At the r2SCAN meta-GGA level, hexagonal HfNiGa [P-62m, No. 189] shows a volume per atom of 15 Å³ per atom.

According to PET-MAD-S 1.6+D3(BJ) (machine-learned potential), triclinic C₅₂H₄₆O₄ [P-1, No. 2] (at 3 GPa) has a lowest Γ-point phonon frequency excluding acoustic modes (imaginary reported as negative) of 36.33 1/cm.

At the TPSS level, trigonal HfPtS₃Te [P3m1, No. 156] (+4.5% strain applied along the [0001] axis) shows an electron effective mass m* of 0.64 m_e.

At the HSE06+D3 level, trigonal Sn₄SiS₄Se₆ [P3m1, No. 156] shows an electron effective mass m* of 0.55 m_e.

At the PET-MAD-S 1.6 (machine-learned potential) level, tetragonal CaAg₂GeS₄ [I-42m, No. 121] (-1% strain applied along the [001] axis) shows an energy difference ΔE with respect to the unstrained lattice of 0.383 meV atom⁻¹ and a uniaxial stress (tension positive) of -0.575 GPa.

According to r2SCAN meta-GGA, rhombohedral Mg₅SSeTe₃ [R3m, No. 160] has a calculated Eg (direct) of 2.279 eV.

According to DFT-LDA, tetragonal CdGe₄Se₅ [I4/mmm, No. 139] has a formation energy from the elements of -0.3 eV per atom.

According to TASK, monoclinic ZrPt₂S₆ [C2/m, No. 12] has an electron effective mass m* of 1.31 m_e.